First-principles data

Ba2MoWO8 (I-4), 1 + 1 superlattice
functional: TASK
remark: doubtful
hole effective mass (harmonic mean over directions): 3.446 m₀

Ca2ZnCdP2 (Cm), 1 + 1 superlattice
functional: SCAN
hole effective mass (harmonic mean over directions): 0.803 m₀

K2BiSbS2Te2 (Pm), 3 + 3 superlattice
functional: GGA-PBEsol
remark: doubtful
hole effective mass (harmonic mean over directions): 1.113 m₀

SiGeO4 (P2221), 4 + 4 superlattice
functional: r²SCAN
hole effective mass (harmonic mean over directions): 5.130 m₀

SrO2 (C2/c)
functional: GGA-PBEsol
remark: doubtful
hole effective mass (harmonic mean over directions): 1.693 m₀

WZ GaAs
functional: r2SCAN+rVV10
hole effective mass (harmonic mean over directions): 0.149 m₀
experiment: GaAs (F-43m): hole mass 0.5 m_e (averaged)

LiScS2 (P3m1)
functional: AM05
hole effective mass (harmonic mean over directions): 0.498 m₀

Si2Ge2N4SO (Cm), 1 + 1 superlattice
functional: GGA-PBEsol
hole effective mass (harmonic mean over directions): 2.034 m₀

Sc3InS6 (R3)
functional: r²SCAN
hole effective mass (harmonic mean over directions): 0.537 m₀

Cu2InAlS2TeSe (P1), 1 + 1 superlattice
functional: AM05
hole effective mass (harmonic mean over directions): 0.349 m₀

Na2SrS2 (P-3m1)
functional: WC
hole effective mass (harmonic mean over directions): 0.820 m₀

Ba2ZrTiO6 (P4/mmm), 1 + 1 superlattice
functional: r²SCAN
remark: doubtful
hole effective mass (harmonic mean over directions): 1.299 m₀

SrLiCuO2 (P-4m2), 2 + 2 superlattice
functional: GGA-PBEsol
remark: doubtful: two programs disagree under PBEsol
hole effective mass (harmonic mean over directions): 1.110 m₀

ordered Mg0.5Zn0.5Se (Cmmm), 1 + 1 superlattice
functional: GGA-PBEsol
hole effective mass (harmonic mean over directions): 0.614 m₀

Pt2SnGeO2 (Pc), 1 + 1 superlattice
functional: GGA-PBEsol
hole effective mass (harmonic mean over directions): 0.981 m₀

Ba4AgAuO4F2 (C2/m)
functional: HSE
remark: doubtful
hole effective mass (harmonic mean over directions): 6.191 m₀